Simulation summary

## IrFe₃Ti₂ (P6₃/mmc)
DFT-r2SCAN results
mean Ti Bader volume: 10.7 Å3
mean Fe Bader volume: 13.4 Å3
mean Ir Bader volume: 21.8 Å3

## Ag₃F₄ (I4̄2d)
DFT-r2SCAN results
mean Ag Bader volume: 16.0 Å3
mean F Bader volume: 11.6 Å3

## BiAcOS₂ (P4/nmm)
DFT-r2SCAN results
mean Bi Bader volume: 24.1 Å3
mean Ac Bader volume: 22.6 Å3
mean O Bader volume: 13.6 Å3
mean S Bader volume: 30.4 Å3

## RhPd₂Te₂ (Ibam)
DFT-r2SCAN results
mean Pd Bader volume: 18.1 Å3
mean Rh Bader volume: 16.3 Å3
mean Te Bader volume: 22.5 Å3